DFT results

Compound & Space group & Functional & Remark & Highest optical phonon frequency at Γ [cm-1] \\
\hline
Ag3 Br1 Se3 Te1 & No. 160 & r2SCAN+rVV10 & has imaginary modes; without LO-TO splitting & 231 \\
Cs3 O3 Sb1 & No. 198 & r2SCAN+rVV10 & without LO-TO splitting & 664 \\
N4 Ta3 Ti1 & No. 221 & DFT (r2SCAN) & has imaginary modes; without LO-TO splitting & 494 \\
orthorhombic Pt$_3$Si & - & DFT (r2SCAN) & without LO-TO splitting & 399 \\
As1 Na1 & No. 14 & DFT (r2SCAN) & without LO-TO splitting & 231 \\
Ga1 S5 Sr2 Y1 & No. 36 & DFT (r2SCAN) & without LO-TO splitting & 403 \\
Ga3 La1 O7 Sr1 & No. 35 & DFT (r2SCAN) & without LO-TO splitting & 810 \\
HgMnTe2 & R3m & r2SCAN+rVV10 & without LO-TO splitting & 230 \\
Mn4 O8 Sn1 & No. 12 & r2SCAN+U & without LO-TO splitting & 674 \\
Ba1 Mn1 O6 Pt1 & No. 149 & DFT (r2SCAN) & without LO-TO splitting & 673 \\
Ca1 Sn1 Sr1 & No. 62 & DFT (r2SCAN) & without LO-TO splitting & 189 \\
Ag6PdF12 & R-3 & DFT (r2SCAN) & without LO-TO splitting & 524 \\
groatite (NaCaMn$_2$(HPO$_4$)$_2$(PO$_4$)) & - & r2SCAN+U & without LO-TO splitting & 2597 \\
Ag1 Mo1 O5 Pd1 & No. 15 & DFT (r2SCAN) & has imaginary modes; without LO-TO splitting & 906 \\
MnC6N2H4Br2 & P21 & r2SCAN+rVV10 & without LO-TO splitting & 3199 \\
kröhnkite-type Na$_2$Cd(SeO$_4$)$_2$·2H$_2$O & - & DFT (r2SCAN) & without LO-TO splitting & 3349 \\
Ni1 O6 Pr2 Zr1 & No. 14 & r2SCAN+U & without LO-TO splitting & 684 \\
Cu2CrSe4 & I-42m & r2SCAN+rVV10 & without LO-TO splitting & 374 \\
Ca3 O6 Rh1 & No. 148 & DFT (r2SCAN) & without LO-TO splitting & 681 \\
K6 Mg1 O4 & No. 186 & DFT (r2SCAN) & without LO-TO splitting & 464 \\
Ga1 Li2 Mo4 O16 Rb3 & No. 122 & DFT (r2SCAN) & without LO-TO splitting & 961 \\
Cu3 F4 H2 O2 & No. 14 & DFT (r2SCAN) & without LO-TO splitting & 3340 \\
B1 Hf3 N2 & No. 71 & DFT (r2SCAN) & without LO-TO splitting & 676 \\
Ag2 Ga2 Se1 Te3 & No. 5 & r2SCAN+rVV10 & without LO-TO splitting & 225 \\
Ga2 Mn1 S1 Te3 & No. 1 & r2SCAN+rVV10 & without LO-TO splitting & 314 \\
K1 Mn1 O8 Se2 & No. 2 & DFT (r2SCAN) & without LO-TO splitting & 964 \\
Cl3 H12 N5 O1 Os1 & No. 107 & r2SCAN+rVV10 & has imaginary modes; without LO-TO splitting & 3515 \\
double perovskite Ba$_2$CdReO$_6$ & - & DFT (r2SCAN) & has imaginary modes; without LO-TO splitting & 818 \\
Au1 O3 Sc1 & No. 65 & DFT (r2SCAN) & without LO-TO splitting & 777 \\
BiCu2GaSe4 & I-42m & r2SCAN+rVV10 & without LO-TO splitting & 241 \\
Ag1 Cr1 F1 O3 & No. 12 & DFT (r2SCAN) & without LO-TO splitting & 986 \\
La1 S3 Sc1 & No. 62 & DFT (r2SCAN) & without LO-TO splitting & 357 \\